First-principles data

Q: What does B2GP-PLYP-D3(BJ)//ωB97X-D3(BJ) give for the gas-phase dissociative ionization e⁻ + SnEt → Sn + C2H5⁺ + 2 e⁻ (remark: not checked against measurements; an atom's spin-orbit lowering may be too small)?
A: The thermochemical threshold at 0 K is 10.12 eV.

Task: estimate the PBE0-D3(BJ)//ωB97X-D3(BJ) result for the gas-phase dissociative electron attachment e⁻ + Ge(allyl)Me3 → Ge(allyl)Me2 + CH3⁻ (remark: not checked against measurements).
Answer: thermochemical threshold at 0 K 3.38 eV

Task: estimate the r²SCAN-D4//ωB97X-D3(BJ) result for the gas-phase dissociative ionization e⁻ + InMe(CF3) → InMe⁺ + CF3 + 2 e⁻ (remark: not checked against measurements).
Answer: thermochemical threshold at 0 K 8.44 eV

Q: What does r²SCAN-D4//ωB97X-D3(BJ) give for the gas-phase dissociative electron attachment e⁻ + SeMe(SiH3) → SeMe⁻ + SiH3 (remark: not checked against measurements)?
A: The thermochemical threshold at 0 K is 1.33 eV.

Q: What does r²SCAN-D4//ωB97X-D3(BJ) give for the dissociative attachment process e + IF₄ → F⁻ + IF₃ in the gas phase (remark: not checked against measurements)?
A: The thermochemical threshold at 0 K is -1.03 eV.

Task: estimate the ωB97M-V//ωB97X-D3(BJ) result for the electron-induced breakup of a free Bi(SH) molecule into atomic bismuth, the SH⁺ cation and 2 outgoing electrons (remark: not checked against measurements).
Answer: thermochemical threshold at 0 K 12.69 eV

Task: estimate the B2GP-PLYP-D3(BJ)//ωB97X-D3(BJ) result for the AsH + O⁺ + 2e⁻ channel in the electron ionization of gas-phase As(O)H (remark: not checked against measurements).
Answer: thermochemical threshold at 0 K 18.26 eV

Task: estimate the CCSD(T)//ωB97X-D3(BJ) result for the gas-phase dissociative ionization e⁻ + GeMe2Et → GeMe2 + C2H5⁺ + 2 e⁻ (remark: not checked against measurements; a structure keeps a stray imaginary mode).
Answer: thermochemical threshold at 0 K 10.01 eV